r2SCAN+rVV10 predicts that the (10-12) surface of HgTe in P3221 (ending in Te over Hg3Te) has an average surface stress (fxx + fyy)/2 (positive in tension) of 0.3 N/m.
r²SCAN predicts that the (100) surface of EuRh2 in Fd-3m (ending in half a plane of Rh over Eu) has an average surface stress (fxx + fyy)/2 (positive in tension) of 1.8 N/m.